Compound  Space group  System  Method  Remark  Surface energy [J/m2]  experiment
CSi  P3m1, trigonal  (11-20) slab, 9.3 Å film  optB88-vdW  doubtful: it includes the strain energy of another functional's geometry  2.91  CSi (phase not stated): mean surface energy 2.8 J/m² (ceramic)
rutile O2Sn  -  (001) slab, 8.0 Å film  PBEsol+D3(BJ)  doubtful: it includes the strain energy of another functional's geometry  2.39  -
Zr2CN  P4/mmm  (110) surface, 4.7 Å film  PET-OMat-S (machine-learned potential)  -  1.41  -
CaPd2P2  I4/mmm  (100) surface, 4.1 Å film  GGA-PBEsol  -  1.05  -
c-BN  -  (110) slab, 6.4 Å film  GGA-PBEsol  doubtful: it includes the strain energy of another functional's geometry  3.15  -
CN2Zr3  Immm, orthorhombic  (010) slab, 9.3 Å film  GGA-PBEsol  doubtful: it includes the strain energy of another functional's geometry  1.64  -
BiSbYb  Amm2, orthorhombic  (100) slab, 11.4 Å film  MACE-MPA-0 (machine-learned potential)  -  0.58  -
chalcopyrite CuInS2  I-42d  (110) surface, 5.9 Å film  r²SCAN  doubtful: it includes the strain energy of another functional's geometry  0.51  -
Pt3NiSi4  P21/m  (010) surface, 5.3 Å film  r2SCAN+rVV10  doubtful: it includes the strain energy of another functional's geometry  1.89  -
MgO  -  (110) slab, 7.4 Å film  r²SCAN  doubtful: it includes the strain energy of another functional's geometry  2.53  MgO (Fm-3m): mean surface energy 1 J/m² (298 K, in vacuum)
NiPd  P-3m1, trigonal  (10-10) slab, 7.0 Å film  GGA-PBE  -  1.36  -
GaInN2  P3m1, trigonal  (11-20) slab, 10.1 Å film  GGA-PBEsol  -  1.37  -